First-principles data

LiAgGa₂S₄ in Pc, monoclinic
functional: r²SCAN
net moment: 0.0 μB/atom

TiMnGa₂ in P4/mmm, tetragonal, (311) face
functional: r²SCAN
surface energy: 1.6 J/m2

Ag₂PbGeS₄ in Ama2, orthorhombic
functional: HSE
theoretical band gap: 2.3 eV
expt.: band gap 1.68 eV (orthorhombic)

HfTe₃ in P2₁/m, monoclinic, (10-3) face
functional: optB86b-vdW
remark: perhaps lowered by a distortion
surface energy: 0.3 J/m2